Computed values

RPBE ΔSCF on r2SCAN+rVV10 geometries gives a C atom (bonded to 2 H, O and C) of intact adsorbed EtOH on Pt(111) (clean surface) (adsorbed at a surface density of 0.94 × 10¹⁴ per cm²) a C 1s BE (vs. EF, one-point calibration to experiment) of 285.73 eV. r2SCAN on HSE06 geometries predicts that a nearest-neighbor F_O–Fe_Ga pair in monoclinic gallium(III) oxide (charge 0, spin 2, on the O site with 3 Ga at a mean 1.91 Å and the Ga site with 6 O at a mean 2.00 Å, about C1 symmetry, nucleus: Fe with 5 O at 1.98 to 2.19 Å and 1 F at 2.26 Å, part of the defect and with the most spin) has a net unpaired spin inside the atomic Voronoi polyhedron of 3.655 electrons. HSE06 on r2SCAN+rVV10 geometries gives wurtzite AlN with Sb on 4.17% of the cation sites (stress-free, one quasi-random Al46Sb2N48 cell, lowest unconstrained path found for polarization reversal in 48 formula units) (remark: not checked against measurements; may not be the barrier out of the starting state; the saddle is unconfirmed) a ΔEsw (switching barrier) of 85.0 meV per formula unit. DFT-r2SCAN predicts that an ordered alloy with Hf substituting for 1 of 8 Ti atoms in titanium nitride (Fm-3m) (neutral Ti7HfN8 cell of symmetry Fm-3m, in tension along [100], other stresses relaxed) has a transverse strain along [010] at 1% tensile strain of -0.2 %, a transverse strain along [010] at 2.5% tensile strain of -0.4 %, a transverse strain along [010] at 5% tensile strain of -0.8 %, a transverse strain along [010] at 7.5% tensile strain of -1.1 %, a transverse strain along [010] at 10% tensile strain of -1.4 % and a transverse strain along [010] at 12.5% tensile strain of -1.8 %. r2SCAN ΔSCF on r2SCAN+rVV10 geometries gives an F atom (bonded to Ta; F-Ta 1.84 Å) of intact adsorbed TaF5 on am-SiO2 with a surface OH concentration of 4.1 per nm² (adsorbed at a surface density of 0.69 × 10¹⁴ per cm²) (remark: not checked against measurements; one small patch, and a learned potential made the glass; the surface is metastable, as it has a lower form) a F 1s CLS relative to gas-phase TaF5 (F bonded to Ta, averaged over 5 atoms) of -1.02 eV, an initial-state term of the F 1s core-level binding-energy shift relative to F with an Ta neighbour in gaseous TaF5, averaged over 5 such atoms of -0.28 eV and a final-state relaxation contribution to the F 1s core-level binding-energy shift vs. gaseous TaF5 (F bonded to Ta, mean over 5 such atoms) of -0.74 eV. r2SCAN on r2SCAN+rVV10 geometries predicts that an N atom (in C9H17HfN2; bonded to 2 C and Hf; N-C 1.41 to 1.44 Å, N-Hf 2.12 Å) of reacted HfCp(NMe2)3 (split into C9H17HfN2 (on O) and C2H6N (on Sn)) on clean rutile-SnO2(110) slab (adsorbed at a surface density of 0.78 × 10¹⁴ per cm²) (remark: other products may be lower) has a Bader charge on N in the ground state of -1.29 e, a q_Bader(N) with the core hole (hole charge included) of -1.21 e and a screening electrons gained by the adsorbate with the core hole (Bader count, which overstates charge transfer) of 0.28. r2SCAN+rVV10 gives SiH2I2 on an initially clean (10-10) surface of GaN (molecularly adsorbed at 1.01 per nm²) (remark: at best metastable, as a reacted form is lower in r2SCAN+rVV10) a min. d(I–Ga), adsorbate I to surface Ga of 3.00 Å, a maximum change in I–Si bond length upon adsorption of 0.025 Å and a maximum change in Si–H bond length upon adsorption of -0.001 Å. rev-vdW-DF2//r2SCAN+rVV10 predicts that a neutral Be atom on In's site in InN (0001) surface, 2×2, In adatoms, otherwise adsorbate-free (1.30 nm² surface cell) (remark: r2SCAN+rVV10 missed its lab check; includes a rearrangement of the surface; its electronic state is in doubt; the polar slab has an unscreened field; the reference's carrier lies at the surface, so it depends on that one's depth) has a 5th-layer-to-adatom segregation energy (negative if favourable) of 1.24 eV.